DFT results

Crystal; Symmetry; Functional; Result
triclinic C21H28Cl6O3; P1; r2SCAN+rVV10; "electron mass parallel to the a-axis 4.1 mₑ; effective electron mass at 5° to the c direction 6.2 mₑ"
monoclinic RbNbOCl4; C2; r2SCAN+rVV10; "effective electron mass at 8° to the c direction 1.2 mₑ; electron effective mass along [010] 5.9 mₑ; effective mass of conduction electrons along a direction inclined 8° to the reciprocal lattice vector a* 12 mₑ"
tetragonal Tl2CuSbS4; I-4; r2SCAN+rVV10; "electron eff. mass (ab plane) 0.58 mₑ; electron m* (∥ c) 0.72 mₑ"
Li6NiFe(CO3)2(PO4)2; Pm; r2SCAN+U; electron mass parallel to the a-axis 32 mₑ